## Sr2MnWO6 [P21/c], +0.8% biaxial strain in the (100) plane
PBEsol0 results
remark: not the ground state
net moment: 0.50 μB per atom

## Cr2SbTe6 [P-31m]
PBEsol+SOC results
net moment: 0.52 μB per atom

## EuCuTeF [P4/nmm]
PBEsol results
net moment: 1.75 μB per atom

## CdFeRh4Al2 [P4/mmm]
LDA results
net moment: 0.54 μB per atom

## Fe2Co2Pd3 [R3m], +2.4% biaxial strain in the (0001) plane
HSE06 results
net moment: 1.64 μB per atom

## Cr8InGa [P4/m], +3% shear strain between [110] and [001]
MS-B86bl results
net moment: 0.00 μB per atom

## Fe5Ga2Si [I4/mmm]
TASK results
net moment: 1.47 μB per atom

## TaFePt2 [I4/mmm], spins up-up-down
WC results
net moment: 0.18 μB per atom

## HfMn3Ga8 [P3m1], at 3 GPa
TM results
net moment: 0.85 μB per atom

## ordered VSnS2.5Se1.5 [Pm]
rev-vdW-DF2 results
net moment: 0.12 μB per atom

## ZrNb2CrC4 [R3m]
MVS results
net moment: 0.28 μB per atom

## Ag2MnSO6 [R3]
HSE06 results
net moment: 0.30 μB per atom